DFT results

Crystal  Symmetry  Case  Functional  ΔE vs. the undeformed cell [meV per atom]  Average in-plane normal stress (+ tensile, − compressive) [GPa]
B5P2Bi2Sb  R3m  -2.4% biaxial strain in the (11-20) plane  PET-OMat-S (machine-learned potential)  15.21  -6.298